1. Ba₃GaS₄Cl in No. 62: r2SCAN and r2SCAN+rVV10 electronic permittivity 4.50, ionic permittivity 8.19, refractive index 2.12, birefringence 0.052, reflectance below the gap 0.129, electronic polarisability 31.7 Å³ per formula unit
2. LiRhF₆ in No. 148: DFT-HSE06 electronic permittivity 2.78, refractive index 1.67, birefringence 0.004, reflectance below the gap 0.063, electronic polarisability 8.53 Å³ per formula unit
3. KAsO₂ in No. 57: DFT-r2SCAN electronic permittivity 3.00, ionic permittivity 3.62, refractive index 1.73, birefringence 0.186, reflectance below the gap 0.072, electronic polarisability 6.89 Å³ per formula unit
4. CsCrP₂O₇ in No. 14: DFT-HSE06 electronic permittivity 2.85, refractive index 1.69, birefringence 0.017, reflectance below the gap 0.066, electronic polarisability 14.0 Å³ per formula unit
5. FeSi-type RuSi in P213: DFT-r2SCAN electronic permittivity 34.5, ionic permittivity 15.2, refractive index 5.88, birefringence 0.000, reflectance below the gap 0.503, electronic polarisability 5.70 Å³ per formula unit
6. Co(VO)₂(PO₄)₂·4H₂O in No. 2: r2SCAN+U and HSE06 electronic permittivity 2.81, ionic permittivity 2.99, refractive index 1.68, birefringence 0.011, reflectance below the gap 0.064, electronic polarisability 23.5 Å³ per formula unit
7. wurtzite BeS in P63mc: DFT-r2SCAN electronic permittivity 4.94, ionic permittivity 2.08, refractive index 2.22, birefringence 0.023, reflectance below the gap 0.144, electronic polarisability 3.92 Å³ per formula unit
8. SrLu₂O₄ in No. 63: DFT-r2SCAN electronic permittivity 3.93, ionic permittivity 13.5, refractive index 1.98, birefringence 0.085, reflectance below the gap 0.108, electronic polarisability 11.6 Å³ per formula unit
9. CaAlAsO in P63mc: DFT-HSE06 electronic permittivity 5.68, refractive index 2.38, birefringence 0.389, reflectance below the gap 0.167, electronic polarisability 10.8 Å³ per formula unit
10. Ba₄Ti₃O₁₀ in No. 139: DFT-r2SCAN (remark: has imaginary modes) electronic permittivity 5.36, refractive index 2.32, birefringence 0.049, reflectance below the gap 0.158, electronic polarisability 33.2 Å³ per formula unit, highest polar longitudinal frequency 652 cm-1
11. LaCrO₄ in No. 141: r2SCAN+U and HSE06 electronic permittivity 3.91, ionic permittivity 8.34, refractive index 1.98, birefringence 0.194, reflectance below the gap 0.108, electronic polarisability 10.6 Å³ per formula unit
12. SrCo₃(P₂O₇)₂ in No. 14: DFT-HSE06 electronic permittivity 2.88, refractive index 1.70, birefringence 0.029, reflectance below the gap 0.067, electronic polarisability 23.5 Å³ per formula unit
13. LaAsO₃ in No. 14: DFT-r2SCAN electronic permittivity 4.21, ionic permittivity 10.2, refractive index 2.05, birefringence 0.086, reflectance below the gap 0.119, electronic polarisability 9.36 Å³ per formula unit
14. vacancy-ordered double perovskite Cs₂SnCl₆: DFT-HSE06 electronic permittivity 2.82, refractive index 1.68, birefringence 0.000, reflectance below the gap 0.064, electronic polarisability 24.5 Å³ per formula unit; vs lab value: refractive index = 1.672 (cubic, at 589 nm)
15. monazite-type LaAsO₄: DFT-HSE06 electronic permittivity 3.40, refractive index 1.84, birefringence 0.055, reflectance below the gap 0.088, electronic polarisability 8.86 Å³ per formula unit
16. Cr2OSe in P21/m: r2SCAN and HSE06 electronic permittivity 7.95, ionic permittivity 4.29, refractive index 2.82, birefringence 0.109, reflectance below the gap 0.227, electronic polarisability 10.2 Å³ per formula unit